At the HISS level, a pair made of a missing oxygen atom and a missing oxygen atom in bixbyite In2O3 (Ia-3, no. 206) (net spin 1 μB at charge +3 and 0 μB at charge +2, in a metastable form at charge +3) (remark: one charge is never the lowest (negative U); the pair isn't bound at some charges; this method missed its lab check) shows a (3+/2+) charge transition level above the VBM of 1.86 eV and a (3+/2+) charge transition level below the CBM of 1.68 eV.
According to transition-state theory on rev-vdW-DF2//r²SCAN+rVV10 (no better than guessing on published processes), the initial uptake of Ge2H6 with no inhibitor on bare Si(100), with buckled dimers (p(2×2)) versus methylated amorphous SiO2 (a model of SiOCH), with 2.8 Si-CH3 and 1.4 OH per nm² (precursor at 10 Pa) (remark: this method missed its lab check on sticking probabilities; first steps on ideal surfaces, not a film's selectivity; one patch of a glass that a learned potential made; the limits are for a further step that takes 1 s or no time; the slab may have a lower form; this approach missed its lab check on selectivity) has a lower limit of log₁₀[r_uptake(bare Si)/r_uptake(SiOCH)] at 600 °C of 9.6 and an upper limit of the log10 uptake rate ratio, bare Si vs. SiOCH, at 600 °C of 11.9.